DFT results

cubic HfFe₄Ag in F-43m / LDA / E_f -0.1 eV/atom
LuPo in R-3m / TM / E_f -0.7 eV/atom
rhombohedral V₆AgSe₈ in R-3 / LDA / E_f -0.6 eV/atom
Y3Ni2Hg3 in P-62m / AM05 (remark: doubtful: it includes the strain energy of another functional's geometry) / E_f -0.5 eV/atom
tetragonal HfMn₂Ni₉ in I4/mmm, ordered, space group I4/mmm, 67% unlike pairs / r²SCAN / E_f -0.3 eV/atom
rhombohedral IrPtGe₂Si₂ in R-3m / TPSS (remark: doubtful: it includes the strain energy of another functional's geometry) / E_f -0.3 eV/atom
PoAsBr in P3m1 / PET-MAD-S 1.6+D3(BJ) (machine-learned potential) / E_f -0.3 eV/atom
monoclinic BaMgAg₂Al in C2 / GGA-PBEsol / E_f -0.2 eV/atom
hexagonal Sc₆RuS₂ in P-62m / SCAN (remark: doubtful: it includes the strain energy of another functional's geometry) / E_f -1.0 eV/atom
cubic K₄HF₃ in Pm-3m / r²SCAN / E_f -2.3 eV/atom
orthorhombic NbWCu₂Al₄ in C222, chemically ordered, C222 / r²SCAN / E_f -0.1 eV/atom
tetragonal Mo₅WRu₄ in P4/mmm / PET-OMat-S (machine-learned potential) / E_f 0.2 eV/atom
cubic CaHfPb₂O₆ in F-43m / GAM / E_f -1.7 eV/atom
MgIn5O8 in F-43m / GGA-PBEsol / E_f -1.7 eV/atom
tetragonal Ca₂ZrO₄ in I4/mmm / LAK / E_f -3.4 eV/atom
monoclinic Ag₄Au₅Mn in P2/m / PET-OMat-S (machine-learned potential) (remark: not the ground state) / E_f -0.1 eV/atom